Calculations on the (11-20) surface of Cd3ZnS3Te (R3m) (12.4 Å film) with DFT-PBEsol yield a calculated smallest direct gap of 1.313 eV.
Calculations on a 2D sheet of Hf3S2Se3Te (#8) (1 layer) with rVV10 yield a calculated smallest direct gap of 0.397 eV.
Calculations on SrYAgSTe2 (#63) with DFT-r2SCAN yield a calculated smallest direct gap of 1.664 eV.
Calculations on an ordered Mg0.25Cd0.75S0.5Se0.5(11-20) slab (#160) (10.5 Å film) with AM05 yield a calculated smallest direct gap of 1.794 eV.
With vdW-DF, we obtain for the (010) surface of Mg5SSe4 (Immm) (10.8 Å film) a calculated smallest direct gap of 2.570 eV.
Calculations on an ordered Mg0.25Hg0.75S0.75Se0.25(11-20) slab (#160) (6.3 Å film) with DFT-PBEsol yield a calculated smallest direct gap of 1.192 eV.
With HSEsol, we obtain for the (010) surface of Cd4HgSe2Te3 (R3m) (6.7 Å film) a calculated smallest direct gap of 1.981 eV.
Calculations on a 2D sheet of La2SeF2Cl2 (#166) (2 layers) with HSE06+D3 yield a calculated smallest direct gap of 3.758 eV and a hole mass (harmonic mean over directions) of 0.592 m_e.
With HISS, we obtain for P4N6O (#58) a calculated smallest direct gap of 7.253 eV.
Calculations on a CdPbO3(0001) slab (#148) (10.0 Å film) with DFT-HSE06 yield a calculated smallest direct gap of 1.809 eV.
Calculations on an Y2ScN3(0 1 0) slab (#71) (9.5 Å film) with HISS yield a calculated smallest direct gap of 1.720 eV.
With DFT-HSE06, we obtain for Na2LiCoH6 (#225) a calculated smallest direct gap of 4.603 eV.
Calculations on a Sc2AlNbO7(0 1 0) slab (#8) (8.9 Å film) with HSEsol yield a calculated smallest direct gap of 5.459 eV.
Calculations on an YbBr2(0 0 1) slab (#60) (10.8 Å film) with DFT-HSE06 yield a calculated smallest direct gap of 3.062 eV.
With HSE06+D3, we obtain for a sheet of HfW2O8 (P-3m1) (1 layer) a calculated smallest direct gap of 5.477 eV.
With DFT-HSE06, we obtain for a 2D sheet of Ge2Si10H3 (with Cl for the outermost H) a calculated smallest direct gap of 1.702 eV.